DFT results

Compound; Case; Functional; Remark; Result
amorphous HfO2 with 6.7 OH/nm²; "tetrakis(tert-butoxo)hafnium adsorbed on a full inhibitor layer of trimethoxy(propyl)silane (bound by Si(nPr)(OMe)3 + H* → SiC5H13O2* + CH4O; 2.5 per nm²), less one molecule per cell,, surface cell area 1.19 nm²"; transition-state theory on optB88-vdW//r2SCAN+rVV10; "not checked against measurements; crowded by its periodic images; one patch of a glass that a learned potential made; with estimated vibrations"; "Arrhenius activation energy of molecular desorption at 250 °C 1.47 eV; log10 of the molecular desorption rate constant in s⁻¹ at 150 °C 3.3; log10 of the molecular desorption rate constant in s⁻¹ at 250 °C 6.7; log10 of the molecular desorption rate constant in s⁻¹ at 350 °C 8.9"
amorphous SiO2 with 4.1 OH/nm²; "HfCl4 adsorbed on a full inhibitor layer of 2,2,6,6-tetramethyl-3,5-heptanedione (enol) (bound by Hthd + OH* → C11H19O2* + H2O; 1.4 per nm²), less one molecule per cell,, surface cell area 1.45 nm²"; transition-state theory on rev-vdW-DF2//r2SCAN+rVV10; "not checked against measurements; one patch of a glass that a learned potential made; the slab has a lower form; with estimated vibrations"; "Arrhenius activation energy of molecular desorption at 250 °C 1.20 eV; log10 of the molecular desorption rate constant in s⁻¹ at 150 °C 3.4; log10 of the molecular desorption rate constant in s⁻¹ at 250 °C 6.1; log10 of the molecular desorption rate constant in s⁻¹ at 350 °C 8.0"
pristine W(110); "MoOCl4 adsorbed on a full inhibitor layer of (dimethylamino)trimethylsilane (bound by SiMe3(NMe2) → SiC5H14N* + ½ H2; 2.0 per nm²), surface cell area 1.48 nm²"; transition-state theory on r2SCAN+rVV10; "not checked against measurements; the inhibitors move aside, over an unknown barrier; with estimated vibrations"; "Arrhenius activation energy of molecular desorption at 400 °C 4.61 eV; log10 of the attempt frequency for molecular desorption in s⁻¹ at 400 °C 18.0; log10 of the molecular desorption rate constant in s⁻¹ at 250 °C -26.4; log10 of the molecular desorption rate constant in s⁻¹ at 400 °C -16.5; log10 of the molecular desorption rate constant in s⁻¹ at 550 °C -10.3"
pristine Cu(111); trimethylaluminium adsorbed, surface cell area 0.88 nm²; transition-state theory on r2SCAN+rVV10; -; "Arrhenius activation energy of molecular desorption at 250 °C 1.02 eV; log10 of the attempt frequency for molecular desorption in s⁻¹ at 250 °C 17.0; log10 of the molecular desorption rate constant in s⁻¹ at 150 °C 4.9; log10 of the molecular desorption rate constant in s⁻¹ at 250 °C 7.2; log10 of the molecular desorption rate constant in s⁻¹ at 350 °C 8.8; log10 of the molecular desorption rate constant in s⁻¹ at 450 °C 9.9"
clean NiSi(010) (Pnma setting, b the shortest axis); "tricarbonyl(trimethylenemethane)ruthenium adsorbed on a full inhibitor layer of (dimethylamino)trimethylsilane (bound by SiMe3(NMe2) → SiC5H14N* + ½ H2; 0.9 per nm²), surface cell area 1.13 nm²"; transition-state theory on r2SCAN+rVV10; "not checked against measurements; the slab has a lower form; with estimated vibrations"; "Arrhenius activation energy of molecular desorption at 250 °C 1.17 eV; log10 of the attempt frequency for molecular desorption in s⁻¹ at 250 °C 19.7; log10 of the molecular desorption rate constant in s⁻¹ at 150 °C 5.8; log10 of the molecular desorption rate constant in s⁻¹ at 250 °C 8.4; log10 of the molecular desorption rate constant in s⁻¹ at 350 °C 10.2"
dimerized Si(100)-(2×1) surface saturated with one H atom per dimer atom; dimethylbis(methylcyclopentadienyl)hafnium adsorbed, surface cell area 1.18 nm²; transition-state theory on r2SCAN+rVV10; "not checked against measurements; crowded by its periodic images"; "Arrhenius activation energy of molecular desorption at 250 °C 0.47 eV; log10 of the attempt frequency for molecular desorption in s⁻¹ at 250 °C 17.5; log10 of the molecular desorption rate constant in s⁻¹ at 150 °C 11.9; log10 of the molecular desorption rate constant in s⁻¹ at 250 °C 13.0"
pristine Pt(111); "tetrakis(dimethylamido)hafnium adsorbed on a full inhibitor layer of bis(dimethylamino)dimethylsilane (bound by SiMe2(NMe2)2 → SiC6H17N2* + ½ H2; 1.2 per nm²), surface cell area 1.67 nm²"; transition-state theory on optB88-vdW//r2SCAN+rVV10; "not checked against measurements; with estimated vibrations"; "Arrhenius activation energy of molecular desorption at 250 °C 1.32 eV; log10 of the molecular desorption rate constant in s⁻¹ at 150 °C 7.2; log10 of the molecular desorption rate constant in s⁻¹ at 250 °C 10.2; log10 of the molecular desorption rate constant in s⁻¹ at 350 °C 12.2"
a-Si3N4 surface bearing 4.3 NH2 groups and 4.3 NH groups per nm²; "H2O adsorbed on a full inhibitor layer of CF3COOH (bound by CF3COOH + NH2* → C2O2F3* + NH3; 3.4 per nm²), surface cell area 1.16 nm²"; transition-state theory on HSE06-D3(BJ)//r2SCAN+rVV10; "r2SCAN+rVV10 missed its lab check on layers' densities and losses; one patch of a glass that a learned potential made; the slab has a lower form"; "Arrhenius activation energy of molecular desorption at 250 °C 0.47 eV; log10 of the molecular desorption rate constant in s⁻¹ at 150 °C 9.6; log10 of the molecular desorption rate constant in s⁻¹ at 250 °C 10.7; log10 of the molecular desorption rate constant in s⁻¹ at 350 °C 11.4; log10 of the molecular desorption rate constant in s⁻¹ at 450 °C 11.9"
monoclinic ZrO2(-111), hydroxylated (4.5 bridging OH per nm²); "bis(ethylcyclopentadienyl)ruthenium adsorbed on a full inhibitor layer of aniline (bound by aniline + OH* → C6H6N* + H2O; 2.3 per nm²), less one molecule per cell,, surface cell area 1.33 nm²"; transition-state theory on r2SCAN+rVV10; "not checked against measurements; with estimated vibrations"; "Arrhenius activation energy of molecular desorption at 250 °C 1.08 eV; log10 of the attempt frequency for molecular desorption in s⁻¹ at 250 °C 18.2; log10 of the molecular desorption rate constant in s⁻¹ at 150 °C 5.3; log10 of the molecular desorption rate constant in s⁻¹ at 250 °C 7.8; log10 of the molecular desorption rate constant in s⁻¹ at 350 °C 9.5"
bare TiN(100); "MoF6 adsorbed on a full inhibitor layer of 3-hexyne (bound by hexyne → C6H9* + ½ H2; 2.8 per nm²), less one molecule per cell,, 1.78 nm² cell"; transition-state theory on rev-vdW-DF2//r2SCAN+rVV10; "not checked against measurements; its electronic state is in doubt; with estimated vibrations"; "Arrhenius activation energy of molecular desorption at 400 °C 3.93 eV; log10 of the molecular desorption rate constant in s⁻¹ at 250 °C -20.1; log10 of the molecular desorption rate constant in s⁻¹ at 400 °C -11.7; log10 of the molecular desorption rate constant in s⁻¹ at 550 °C -6.3"
(0001) facet of wurtzite-type ZnO bearing 5.6 bridging hydroxyl (OH) groups per square nanometer; aniline adsorbed, surface cell area 1.08 nm²; transition-state theory on optB88-vdW//r2SCAN+rVV10; "not checked against measurements; includes a rearrangement of the surface; the polar slab has an unscreened field"; "Arrhenius activation energy of molecular desorption at 250 °C 1.46 eV; log10 of the molecular desorption rate constant in s⁻¹ at 150 °C 1.0; log10 of the molecular desorption rate constant in s⁻¹ at 250 °C 4.4; log10 of the molecular desorption rate constant in s⁻¹ at 350 °C 6.6; log10 of the molecular desorption rate constant in s⁻¹ at 450 °C 8.2"
amorphous Si2N2O (1.7 NH2/nm², 3.4 OH/nm², 3.4 NH/nm²); SiCl4 adsorbed, surface cell area 1.18 nm²; transition-state theory on ωB97M-V//r2SCAN+rVV10; "not checked against measurements; one patch of a glass that a learned potential made; the slab has a lower form"; "Arrhenius activation energy of molecular desorption at 250 °C 0.38 eV; log10 of the molecular desorption rate constant in s⁻¹ at 150 °C 11.1; log10 of the molecular desorption rate constant in s⁻¹ at 250 °C 12.0; log10 of the molecular desorption rate constant in s⁻¹ at 350 °C 12.6; log10 of the molecular desorption rate constant in s⁻¹ at 450 °C 12.9"
bare Ru(0001); "bis(ethylcyclopentadienyl)ruthenium adsorbed on a full inhibitor layer of benzotriazole (bound by benzotriazole → C6H5N3*; 1.9 per nm²), less one molecule per cell,, 1.57 nm² cell"; transition-state theory on rev-vdW-DF2//r2SCAN+rVV10; "not checked against measurements; with estimated vibrations"; "Arrhenius activation energy of molecular desorption at 250 °C 1.31 eV; log10 of the molecular desorption rate constant in s⁻¹ at 150 °C 2.8; log10 of the molecular desorption rate constant in s⁻¹ at 250 °C 5.9; log10 of the molecular desorption rate constant in s⁻¹ at 350 °C 7.9"
bare Ir(111); butanethiol adsorbed, 1.02 nm² cell; transition-state theory on r2SCAN+rVV10; -; "Arrhenius activation energy of molecular desorption at 250 °C 1.88 eV; log10 of the attempt frequency for molecular desorption in s⁻¹ at 250 °C 18.1; log10 of the molecular desorption rate constant in s⁻¹ at 150 °C -4.3; log10 of the molecular desorption rate constant in s⁻¹ at 250 °C 0.0; log10 of the molecular desorption rate constant in s⁻¹ at 350 °C 2.9; log10 of the molecular desorption rate constant in s⁻¹ at 450 °C 5.0"
amorphous MoO3 with 4.1 OH per nm² (a model of molybdenum's native oxide); aniline adsorbed, 1.46 nm² cell; transition-state theory on HSE06-D3(BJ)//r2SCAN+rVV10; "not checked against measurements; an electron probably moves on adsorption; one patch of a glass that a learned potential made; the adsorbed molecule is an ion"; "Arrhenius activation energy of molecular desorption at 250 °C 1.25 eV; log10 of the molecular desorption rate constant in s⁻¹ at 150 °C 1.6; log10 of the molecular desorption rate constant in s⁻¹ at 250 °C 4.5; log10 of the molecular desorption rate constant in s⁻¹ at 350 °C 6.4; log10 of the molecular desorption rate constant in s⁻¹ at 450 °C 7.8"
Cu2O(100) with bridging OH at an areal density of 5.6/nm², standing in for copper's native oxide; bis(cyclopentadienyl)cobalt adsorbed, surface cell area 1.43 nm²; transition-state theory on HSE06-D3(BJ)//r2SCAN+rVV10; not checked against measurements; "Arrhenius activation energy of molecular desorption at 250 °C 0.73 eV; log10 of the molecular desorption rate constant in s⁻¹ at 150 °C 8.2; log10 of the molecular desorption rate constant in s⁻¹ at 250 °C 9.9; log10 of the molecular desorption rate constant in s⁻¹ at 350 °C 11.0; log10 of the molecular desorption rate constant in s⁻¹ at 450 °C 11.8"
bare Mo(110); benzaldehyde adsorbed, 1.12 nm² cell; transition-state theory on rev-vdW-DF2//r2SCAN+rVV10; this method missed its lab check on desorption; "Arrhenius activation energy of molecular desorption at 250 °C 4.26 eV; log10 of the molecular desorption rate constant in s⁻¹ at 150 °C -31.1; log10 of the molecular desorption rate constant in s⁻¹ at 250 °C -21.3; log10 of the molecular desorption rate constant in s⁻¹ at 350 °C -14.8; log10 of the molecular desorption rate constant in s⁻¹ at 450 °C -10.0"
a-WO3 with 4.1 OH/nm² (W native oxide model); tetraisopropoxohafnium adsorbed, surface cell area 1.46 nm²; transition-state theory on rev-vdW-DF2//r2SCAN+rVV10; "not checked against measurements; one patch of a glass that a learned potential made"; "Arrhenius activation energy of molecular desorption at 250 °C 1.83 eV; log10 of the molecular desorption rate constant in s⁻¹ at 150 °C 1.2; log10 of the molecular desorption rate constant in s⁻¹ at 250 °C 5.4; log10 of the molecular desorption rate constant in s⁻¹ at 350 °C 8.2; log10 of the molecular desorption rate constant in s⁻¹ at 450 °C 10.2"
pristine Co(0001); "bis(cyclopentadienyl)cobalt adsorbed on a full inhibitor layer of (dimethylamino)trimethylsilane (bound by SiMe3(NMe2) → SiC5H14N* + ½ H2; 2.0 per nm²), surface cell area 1.47 nm²"; transition-state theory on rev-vdW-DF2//r2SCAN+rVV10; "not checked against measurements; its electronic state is in doubt; with estimated vibrations"; "Arrhenius activation energy of molecular desorption at 250 °C 0.53 eV; log10 of the molecular desorption rate constant in s⁻¹ at 150 °C 10.1; log10 of the molecular desorption rate constant in s⁻¹ at 250 °C 11.4; log10 of the molecular desorption rate constant in s⁻¹ at 350 °C 12.2"
AlN(0001) surface terminated by NH2 on three quarters of the top Al and by NH3 on the remaining quarter; bis(ethylcyclopentadienyl)ruthenium adsorbed, surface cell area 1.00 nm²; transition-state theory on optB88-vdW//r2SCAN+rVV10; "not checked against measurements; crowded by its periodic images; the polar slab has an unscreened field"; "Arrhenius activation energy of molecular desorption at 250 °C 0.90 eV; log10 of the molecular desorption rate constant in s⁻¹ at 150 °C 6.6; log10 of the molecular desorption rate constant in s⁻¹ at 250 °C 8.7; log10 of the molecular desorption rate constant in s⁻¹ at 350 °C 10.0; log10 of the molecular desorption rate constant in s⁻¹ at 450 °C 11.0"
amorphous TiO2 with 4.1 OH/nm²; "bis(ethylcyclopentadienyl)ruthenium adsorbed on a full inhibitor layer of bis(dimethylamino)dimethylsilane (bound by SiMe2(NMe2)2 + H* → SiC4H12N* + C2H7N; 2.0 per nm²), surface cell area 1.46 nm²"; transition-state theory on optB88-vdW//r2SCAN+rVV10; "not checked against measurements; one patch of a glass that a learned potential made; with estimated vibrations"; "Arrhenius activation energy of molecular desorption at 250 °C 0.92 eV; log10 of the molecular desorption rate constant in s⁻¹ at 150 °C 7.2; log10 of the molecular desorption rate constant in s⁻¹ at 250 °C 9.3; log10 of the molecular desorption rate constant in s⁻¹ at 350 °C 10.8"
amorphous Ta2O5 with 4.7 OH/nm²; "MoO2Cl2 adsorbed on a full inhibitor layer of (dimethylamino)trimethylsilane (bound by SiMe3(NMe2) + H* → SiC3H9* + C2H7N; 3.9 per nm²), less one molecule per cell,, surface cell area 1.27 nm²"; transition-state theory on HSE06-D3(BJ)//r2SCAN+rVV10; "not checked against measurements; one patch of a glass that a learned potential made; the slab has a lower form; with estimated vibrations"; "Arrhenius activation energy of molecular desorption at 400 °C 0.89 eV; log10 of the molecular desorption rate constant in s⁻¹ at 250 °C 8.9; log10 of the molecular desorption rate constant in s⁻¹ at 400 °C 10.8; log10 of the molecular desorption rate constant in s⁻¹ at 550 °C 12.0"
amorphous Al2O3 with 7.2 OH/nm²; "bis(ethylbenzene)molybdenum adsorbed on a full inhibitor layer of ethanol (bound by EtOH + OH* → C2H5O* + H2O; 5.4 per nm²), less one molecule per cell,, surface cell area 1.11 nm²"; transition-state theory on optB88-vdW//r2SCAN+rVV10; "not checked against measurements; crowded by its periodic images; one patch of a glass that a learned potential made; the slab has a lower form; with estimated vibrations"; "Arrhenius activation energy of molecular desorption at 250 °C 1.17 eV; log10 of the molecular desorption rate constant in s⁻¹ at 150 °C 4.5; log10 of the molecular desorption rate constant in s⁻¹ at 250 °C 7.2; log10 of the molecular desorption rate constant in s⁻¹ at 350 °C 9.0"
buckled-dimer p(2×2) phase of the clean (100) face of germanium; Ge2H6 adsorbed, surface cell area 1.28 nm²; transition-state theory on rev-vdW-DF2//r2SCAN+rVV10; this method missed its lab check on desorption; "Arrhenius activation energy of molecular desorption at 250 °C 0.41 eV; log10 of the molecular desorption rate constant in s⁻¹ at 150 °C 11.0; log10 of the molecular desorption rate constant in s⁻¹ at 250 °C 12.0; log10 of the molecular desorption rate constant in s⁻¹ at 350 °C 12.6; log10 of the molecular desorption rate constant in s⁻¹ at 450 °C 13.0"